DFT results

reactant-complex minimum on the gas-phase potential energy surface for Al(CH3)3 + Si(O)(OSiH3)2 → Al(OSi(CH3)(OSiH3)2)(CH3)2, singlet; second reactant: a molecular model of a silanone, which is an Si=O; surface modeled: silica | PW6B95-D3(BJ)//ωB97X-D3(BJ) (remark: not checked against measurements) | enthalpy change from the free reactants at 298 K: -30.3 kJ mol⁻¹
gas-phase reaction Ti(iPr)(OMe)3 → Ti(OMe)3 + iPr | a collision-limit estimate on ωB97M(2)//PBE0-D3(BJ) (remark: not checked against measurements) | upper bound on log10(k∞/s⁻¹) at 200 °C: -2.2 | upper bound on log10(k∞/s⁻¹) at 300 °C: 1.9 | upper bound on log10(k∞/s⁻¹) at 400 °C: 4.8
Hf(OH)2F-OHf(OH)3(aq), before any attack on the bond shown by the dash | ωB97M-V/SMD//B3LYP-D4 | Hf-O WBO (bond to leaving group): 0.92 | intrinsic atomic orbital (IAO) charge on the Hf center: 1.92 e | IAO partial charge of the leaving oxygen atom: -0.86 e | HOMO energy: -11.003 eV | E_LUMO (possibly a diffuse state): 0.509 eV
Si–Hf pair (neutral atoms, isolated), lowest electronic state found, relative to the separate atoms | scalar-relativistic CCSD(T) (remark: not checked against measurements) | interatomic potential energy U(r) at r = 0.25 Å: 9486.4 eV | interatomic potential energy U(r) at r = 0.3 Å: 6010.9 eV | interatomic potential energy U(r) at r = 0.5 Å: 1439.7 eV | interatomic potential energy U(r) at r = 0.6 Å: 783.7 eV | interatomic potential energy U(r) at r = 0.7 Å: 459.5 eV | interatomic potential energy U(r) at r = 0.8 Å: 288.0 eV
the reaction Mo(EtCp)* + O* → Mo* + cyclo[C(CH2CH3)(O)CHCHCHCH]* on Mo(110) | harmonic transition-state theory on r2SCAN+rVV10//rev-vdW-DF2 (remark: the same calculation in rev-vdW-DF2 missed its lab check on barriers; a lower path, on which other bonds change too, may exist) | log10 of the forward rate constant in s⁻¹ at 200 °C, per site at unit coverages: -17.4 | log10 of the forward rate constant in s⁻¹ at 300 °C, per site at unit coverages: -12.0 | log10 of the forward rate constant in s⁻¹ at 400 °C, per site at unit coverages: -8.2 | lg(k_rev/s⁻¹) at 300 °C, site-normalised, unit coverages: 3.4
bare W(110) vs. amorphous Si3N4, NH2 and NH densities 4.3 and 4.3 nm⁻², initial uptake of HfCl4 after the inhibitor benzaldehyde (100 Pa; a layer with a one-molecule gap in each cell wherever it stays), precursor at 10 Pa | transition-state theory on r2SCAN+rVV10 (no better than guessing on published processes) (remark: this method missed its lab check on sticking probabilities; first steps on ideal surfaces, not a film's selectivity; one patch of a glass that a learned potential made; the slab has a lower form; this approach missed its lab check on selectivity; uptake on Si3N4 may be too high; uptake on W(110) may be too high) | log10 of the uptake rate ratio of W(110) to Si3N4 at 150 °C: 0.0 | log10 of the uptake rate ratio of W(110) to Si3N4 at 250 °C: 0.0 | log10 of the uptake rate ratio of W(110) to Si3N4 at 350 °C: 0.0
gas-phase ligand exchange MoH2Cp2 + Zn(C2H5)2 → MoH(C2H5)Cp2 + ZnH(C2H5) | PBE0-D3(BJ)//ωB97X-D3(BJ) (remark: not checked against measurements; part of the path wasn't followed, so the barrier may be higher) | relative enthalpy ΔH of the singlet TS at 298 K (separated reactants as zero): 148.6 kJ mol⁻¹
ruthenium substituted for nickel at the (110) twin boundary in MnP-structured NiSi, 2.94 solute atoms per nm² | LAK + Landauer transport (remark: the same calculation in r2SCAN missed its lab check on pure metals' clean boundaries; may not be converged) | segregation-induced change in GB specific resistance: 0.61 fΩ m² | RA product: 1.80 fΩ m² | average electron reflection coefficient: 51.8 % | Landauer–Büttiker conductance per unit area: 0.2887 ×10¹⁵ S/m²
the reaction cyclo[CH2CH2CHCHCH]* → CpH* + H* on Cu(111) | harmonic transition-state theory on rev-vdW-DF2 (remark: this method missed its lab check on barriers) | log10(k_1/s⁻¹), forward step, T = 200 °C: 8.2 | log10(k_1/s⁻¹), forward step, T = 300 °C: 9.1 | log10(k_1/s⁻¹), forward step, T = 400 °C: 9.7 | lg(k_rev/s⁻¹) at 300 °C, site-normalised, unit coverages: 8.9
β-Ga2O3 (C2/m) with Ta on 4.17% of the Ga sites (1.6×10²¹ cm⁻³), periodic array of neutral dopants, site beside 6 O, at the undoped r2SCAN lattice, no spin-orbit coupling | LAK on r2SCAN geometries (remark: not checked against measurements; one dopant per cell can't show mixed charge states) | free-electron-to-donor ratio n/N_D: 1
amorphous InGaZnO4 quenched at 270 K/ps, O atom (bonded to 4 In; 3.60 Å from the defect) at interstitial H (charge +1; as a hydroxyl; nearest metals Zn at 2.4 Å, In at 2.6 Å, Ga at 2.6 Å, In at 2.8 Å and In at 2.9 Å) | r²SCAN (remark: such values missed their lab check; a learned potential made the glass) | ¹⁷O quadrupolar coupling constant C_Q: -3.75 MHz | η (EFG): 0.86
Mo(CO)6 adsorbed on Ge(100)-(2×1), with one Cl on each dimer atom, coverage 0.78 per nm², intact | r2SCAN+rVV10 | net Bader charge of the adsorbate: -0.03 e | adsorbate-induced shift of the vacuum level: -0.03 eV